formula & symmetry & system & functional & near-Fermi-level density of states (DOS, window half-width ≈ 0.2 eV) [states/eV per atom] \\
\hline
delta-tungsten mononitride & #187 & (11-20) face, 14.3 Å film & PBE & 0.522 \\